DFT results

crystal & space group & functional & shear modulus [GPa] & Young's modulus [GPa] & Poisson ratio & density [g/cm³] & hydrostatic bulk modulus [GPa] & universal anisotropy index \\
\hline
Rh5Sc3B2 & P4/mbm, #127 & DFT-r2SCAN & 92.5 & 239 & 0.29 & 8.08 & 189 & 0.03 \\